zircon-type HfSiO4, tantalum dopant on a hafnium site (Ta_Hf); HSE06 hybrid DFT; nearest-neighbour Ta–O distance, charge state +1: 2.04 Å; magnitude of the Ta displacement from its lattice site for defect charge +1: 0.00 Å; nearest-neighbour Ta–O distance, charge state 0: 2.12 Å; magnitude of the Ta displacement from its lattice site for defect charge 0: 0.00 Å; nearest-neighbour Ta–O distance, charge state -1: 2.11 Å; magnitude of the Ta displacement from its lattice site for defect charge -1: 0.18 Å
amorphous indium gallium zinc oxide with an atomic ratio of In:Ga:Zn = 2:1:1, In atom (neighbours O at 2.05, 2.07, 2.11 and 2.31 Å; H at 1.88 Å; nearest metal Ga at 3.12 Å; 1.88 Å from the defect) at an O vacancy holding one H (charge +1; as H on metal; the missing O was bonded to 4 In; nearest metals In at 2.0 Å, In at 2.3 Å, In at 2.5 Å, In at 2.7 Å and In at 3.6 Å); HSE06 on r2SCAN geometries (remark: such values missed their lab check, which had only other elements; a learned potential made the glass); quadrupole coupling constant C_Q of ¹¹⁵In: -144 MHz; ηQ: 0.71
Al2SiO5 in non-crystalline form, reaction Si-O + H2O → Si-OH + H-O of one molecule with one Si-O bond, for cleavage of one 1.61 Å bond chosen for its low final-state energy, with attack on Si bound to 4 O and the leaving O bridging 1 Si and 1 Al at 113°; r2SCAN+rVV10 (remark: barely checked against measurements; a learned potential made the glass; other bonds change too; probably about 0.2 eV too low, to judge by coupled cluster on molecules; the search is unsure in glasses with a metal; the highest of 2 saddles; a higher saddle may lie on the way); energy of the transition state with respect to the separated reactants (free molecule and glass): 0.27 eV
GaN, niobium dopant on a gallium site (Nb_Ga), total magnetic moment 0 μB for q = +2 and 1 μB for q = +1; DD-r2SCAN; ε(2+/1+) − Ev: 2.54 eV; Ec − ε(2+/1+): 1.15 eV